Calculated properties

[r²SCAN+rVV10 shifted to the HSE06 gap] Bi2TeI (No. 166): zero-frequency electronic refractive index = 4.49, ε_∞ = 20.2, index of refraction n for 589 nm light = 4.16, Δn (long-wavelength limit) = 0.494, Δn at 589 nm = 0.563, photon energy hν at the 1 per micron onset of direct absorption = 0.35 eV
[r²SCAN shifted to the HSE06 gap] Na14Zn2S9 (No. 147): zero-frequency electronic refractive index = 1.87, ε_∞ = 3.51, index of refraction n for 589 nm light = 1.95, Δn (long-wavelength limit) = 0.004, Δn at 589 nm = 0.004, V_d = 16
[r²SCAN+U shifted to the HSE06 gap] Ni4B2S6O25 (No. 147): zero-frequency electronic refractive index = 1.67, ε_∞ = 2.79, index of refraction n for 589 nm light = 1.69, Δn (long-wavelength limit) = 0.030, Δn at 589 nm = 0.031, V_d = 66
[r²SCAN shifted to the HSE06 gap] SrBiO2F (P21/m): zero-frequency electronic refractive index = 1.89, ε_∞ = 3.58, index of refraction n for 589 nm light = 1.95, Δn (long-wavelength limit) = 0.106, Δn at 589 nm = 0.124, V_d = 21
[r²SCAN+rVV10 shifted to the HSE06 gap] AgBiBr4 (No. 10): zero-frequency electronic refractive index = 2.23, ε_∞ = 4.98, index of refraction n for 589 nm light = 2.35, Δn (long-wavelength limit) = 0.074, Δn at 589 nm = 0.102, photon energy hν at the 1 per micron onset of direct absorption = 3.04 eV
[r²SCAN shifted to the HSE06 gap] Na3LaBi2S6 (No. 12): zero-frequency electronic refractive index = 2.62, ε_∞ = 6.87, index of refraction n for 589 nm light = 2.85, Δn (long-wavelength limit) = 0.183, Δn at 589 nm = 0.246, V_d = 9.0
[r²SCAN shifted to the HSE06 gap] RbTcO3 (No. 2): zero-frequency electronic refractive index = 2.02, ε_∞ = 4.07, index of refraction n for 589 nm light = 2.19, Δn (long-wavelength limit) = 0.527, Δn at 589 nm = 0.830, photon energy hν at the 1 per micron onset of direct absorption = 2.77 eV
[r²SCAN shifted to the HSE06 gap] Pa2N3H (No. 12): zero-frequency electronic refractive index = 2.95, ε_∞ = 8.71, index of refraction n for 589 nm light = 3.23, Δn (long-wavelength limit) = 0.036, Δn at 589 nm = 0.057, photon energy hν at the 1 per micron onset of direct absorption = 2.77 eV
[r²SCAN shifted to the HSE06 gap] Cs2(UO2)2(SeO4)3 (P-421m): zero-frequency electronic refractive index = 1.72, ε_∞ = 2.96, index of refraction n for 589 nm light = 1.75, Δn (long-wavelength limit) = 0.032, Δn at 589 nm = 0.030, V_d = 39
[r²SCAN shifted to the HSE06 gap] K2TlRhF6 (No. 225): zero-frequency electronic refractive index = 1.67, ε_∞ = 2.80, index of refraction n for 589 nm light = 1.71, V_d = 23, photon energy hν at the 1 per micron onset of direct absorption = 4.26 eV, calculated blueshift of the absorption onset from the bandgap = 0.03 eV
[r²SCAN shifted to the HSE06 gap] La3(SeO3)4F (No. 186): zero-frequency electronic refractive index = 1.75, ε_∞ = 3.06, index of refraction n for 589 nm light = 1.78, Δn (long-wavelength limit) = 0.001, Δn at 589 nm = 0.000, V_d = 41
[r²SCAN+rVV10 shifted to the HSE06 gap] Na2Pb3PuS6 (No. 12): zero-frequency electronic refractive index = 2.82, ε_∞ = 7.94, index of refraction n for 589 nm light = 3.01, Δn (long-wavelength limit) = 0.186, Δn at 589 nm = 0.208, photon energy hν at the 1 per micron onset of direct absorption = 1.45 eV
[r²SCAN+rVV10 shifted to the HSE06 gap] K3SbBr6 (No. 14): zero-frequency electronic refractive index = 1.93, ε_∞ = 3.73, index of refraction n for 589 nm light = 2.02, Δn (long-wavelength limit) = 0.011, Δn at 589 nm = 0.012, V_d = 13
[r²SCAN+U shifted to the HSE06 gap] Hg2Ni2SF6 (No. 227): zero-frequency electronic refractive index = 1.88, ε_∞ = 3.52, index of refraction n for 589 nm light = 1.92, V_d = 31, photon energy hν at the 1 per micron onset of direct absorption = 4.30 eV, calculated blueshift of the absorption onset from the bandgap = 1.14 eV
[r²SCAN shifted to the HSE06 gap] silver sulfate (No. 121): zero-frequency electronic refractive index = 1.75, ε_∞ = 3.05, index of refraction n for 589 nm light = 1.77, Δn (long-wavelength limit) = 0.034, Δn at 589 nm = 0.036, V_d = 42 [experimental value: Ag2SO4 (Fddd): refractive index 1.758]
[r²SCAN shifted to the HSE06 gap] Li2Cu2O(SO4)2 (P42): zero-frequency electronic refractive index = 1.69, ε_∞ = 2.86, index of refraction n for 589 nm light = 1.73, Δn (long-wavelength limit) = 0.124, Δn at 589 nm = 0.158, V_d = 24
[r²SCAN shifted to the HSE06 gap] BaWN3 (P1): zero-frequency electronic refractive index = 2.65, ε_∞ = 7.04, index of refraction n for 589 nm light = 2.95, Δn (long-wavelength limit) = 0.398, Δn at 589 nm = 0.564, photon energy hν at the 1 per micron onset of direct absorption = 2.59 eV
[r²SCAN+rVV10 shifted to the HSE06 gap] RaYCuSe3 (Cmcm): zero-frequency electronic refractive index = 2.52, ε_∞ = 6.37, index of refraction n for 589 nm light = 2.71, Δn (long-wavelength limit) = 0.085, Δn at 589 nm = 0.100, photon energy hν at the 1 per micron onset of direct absorption = 2.58 eV
[r²SCAN shifted to the HSE06 gap] NaLi3Nb4O12 (No. 204): zero-frequency electronic refractive index = 2.29, ε_∞ = 5.22, index of refraction n for 589 nm light = 2.39, V_d = 16, photon energy hν at the 1 per micron onset of direct absorption = 3.91 eV, calculated blueshift of the absorption onset from the bandgap = 0.10 eV
[r²SCAN shifted to the HSE06 gap] KNaMoO4 (P21/m): zero-frequency electronic refractive index = 1.72, ε_∞ = 2.96, index of refraction n for 589 nm light = 1.75, Δn (long-wavelength limit) = 0.059, Δn at 589 nm = 0.063, V_d = 34
[r²SCAN+rVV10 shifted to the HSE06 gap] KHg2InSe4 (No. 23): zero-frequency electronic refractive index = 2.51, ε_∞ = 6.32, index of refraction n for 589 nm light = 2.77, Δn (long-wavelength limit) = 0.516, Δn at 589 nm = 0.661, photon energy hν at the 1 per micron onset of direct absorption = 2.39 eV
[r²SCAN shifted to the HSE06 gap] Pb2(IO3)(PO4) (No. 14): zero-frequency electronic refractive index = 2.04, ε_∞ = 4.14, index of refraction n for 589 nm light = 2.09, Δn (long-wavelength limit) = 0.068, Δn at 589 nm = 0.074, V_d = 29
[r²SCAN+U shifted to the HSE06 gap] Y-114 (No. 36): zero-frequency electronic refractive index = 2.05, ε_∞ = 4.21, index of refraction n for 589 nm light = 2.24, Δn (long-wavelength limit) = 0.047, Δn at 589 nm = 0.067, photon energy hν at the 1 per micron onset of direct absorption = 2.19 eV
[r²SCAN+rVV10 shifted to the HSE06 gap] RbKHfS3 (No. 15): zero-frequency electronic refractive index = 2.06, ε_∞ = 4.23, index of refraction n for 589 nm light = 2.16, Δn (long-wavelength limit) = 0.153, Δn at 589 nm = 0.207, V_d = 13
[r²SCAN shifted to the HSE06 gap] RbAg2F4 (C2/c): zero-frequency electronic refractive index = 1.94, ε_∞ = 3.76, index of refraction n for 589 nm light = 1.20, Δn (long-wavelength limit) = 0.435, Δn at 589 nm = 0.630, photon energy hν at the 1 per micron onset of direct absorption = 1.77 eV
[r²SCAN shifted to the HSE06 gap] titanium dioxide (No. 62): zero-frequency electronic refractive index = 2.22, ε_∞ = 4.92, index of refraction n for 589 nm light = 2.29, Δn (long-wavelength limit) = 0.349, Δn at 589 nm = 0.384, V_d = 24 [experimental value: TiO2 (phase not stated): refractive index 2.9 (at 488 nm, 298 K); TiO2 (rutile, P42/mnm): electronic permittivity 7.37 (weighted mean over directions), size of the birefringence 0.287 (at 589 nm)]
[r²SCAN shifted to the HSE06 gap with spin–orbit coupling] PbZrSiO5 (C2/c): zero-frequency electronic refractive index = 2.03, ε_∞ = 4.12, index of refraction n for 589 nm light = 2.08, Δn (long-wavelength limit) = 0.063, Δn at 589 nm = 0.067, V_d = 28
[r²SCAN shifted to the HSE06 gap] K3Cm(PO4)2 (No. 11): zero-frequency electronic refractive index = 1.63, ε_∞ = 2.66, index of refraction n for 589 nm light = 1.64, Δn (long-wavelength limit) = 0.010, Δn at 589 nm = 0.011, V_d = 82
[r²SCAN+rVV10 shifted to the HSE06 gap] K3AsSe4 (No. 62): zero-frequency electronic refractive index = 2.19, ε_∞ = 4.82, index of refraction n for 589 nm light = 2.44, Δn (long-wavelength limit) = 0.127, Δn at 589 nm = 0.259, photon energy hν at the 1 per micron onset of direct absorption = 2.43 eV
[r²SCAN+rVV10 shifted to the HSE06 gap] RhSbSe4 (C2/m): zero-frequency electronic refractive index = 3.76, ε_∞ = 14.1, index of refraction n for 589 nm light = 4.45, Δn (long-wavelength limit) = 0.359, Δn at 589 nm = 1.357, photon energy hν at the 1 per micron onset of direct absorption = 1.02 eV
[r²SCAN+rVV10 shifted to the HSE06 gap] Ba2MgAsP (No. 36): zero-frequency electronic refractive index = 2.79, ε_∞ = 7.78, index of refraction n for 589 nm light = 3.37, Δn (long-wavelength limit) = 0.085, Δn at 589 nm = 0.115, photon energy hν at the 1 per micron onset of direct absorption = 1.85 eV
[r²SCAN+rVV10 shifted to the HSE06 gap] Cs2PtVS4 (No. 70): zero-frequency electronic refractive index = 2.83, ε_∞ = 8.03, index of refraction n for 589 nm light = 2.71, Δn (long-wavelength limit) = 0.530, Δn at 589 nm = 0.962, photon energy hν at the 1 per micron onset of direct absorption = 1.00 eV